Calculated properties

formula  symmetry  system  method  remark  substitutional energy [eV]
CdI₃  C2, No. 5  Br replacing I (Br_I) (site 2 of 4), sublattice concentration 1/36  MS-B86bl  doubtful: it includes the strain energy of another functional's geometry  0.12
TaMo₆  R-3, No. 148  Pb replacing Ta (Pb_Ta), sublattice concentration 1/5  SevenNet-l3i5 (machine-learned potential)  -  2.52
BeAl₂SiN₄  I-42m, No. 121  Zn replacing Al (Zn_Al), sublattice concentration 1/16  r2SCAN meta-GGA  -  4.80
Zr₂BiAs  P6₃/mmc, No. 194  Cd replacing Bi (Cd_Bi), sublattice concentration 1/8  DFT (PBEsol)  -  1.70
A15 Nb₃Au  -  Sc replacing Nb (Sc_Nb), sublattice concentration 1/24  r2SCAN+D3(BJ)-ATM  -  -0.48
In₅GaSe₆  P3m1, No. 156  Al replacing In (Al_In) (site 2 of 5), sublattice concentration 1/20  r2SCAN+D3(BJ)  -  -0.35
B11 TiAu  P4/nmm  Bi substituting for Ti, 1 in 16  HSE06 hybrid DFT  -  1.87
fluorite AmO₂  -  P replacing O (P_O), sublattice concentration 1/16  MS-PBEl  doubtful: it includes the strain energy of another functional's geometry  6.82
BaAu2GeTe4  I222  Sn substituting for Ge, 1 in 4  PET-OMAD-S (machine-learned potential)  doubtful: it relaxed to a cell whose proportions differ from the given one's by over 8%  -0.22
MgZn3S4  Cm  Al substituting for Zn (site 1 of 3), 1 in 12  PET-OMat-S (machine-learned potential)  -  0.25
LiBeSb  Cmc21  Hg substituting for Li, 1 in 8  r2SCAN meta-GGA  -  2.95
TiAl3-type Pd3In  I4/mmm  Ti substituting for In, 1 in 8  rMS-RPBEl  doubtful: it includes the strain energy of another functional's geometry  -0.66
NbW3CN3  P-6m2  Sb substituting for W, 1 in 9  r2SCAN+rVV10  -  4.65
Mg₃Au₂In  Pmc2₁, No. 26  Pb replacing In (Pb_In), sublattice concentration 1/4  vdW-DF2  doubtful: it includes the strain energy of another functional's geometry  0.13
InGa5P4As2  C222  Sn substituting for Ga (site 1 of 3), 1 in 10  r2SCAN meta-GGA  doubtful  1.77
Cr₇Se₈  C2/m, No. 12  Te replacing Se (Te_Se) (site 1 of 3), sublattice concentration 1/16  DFT (PBEsol)  -  0.67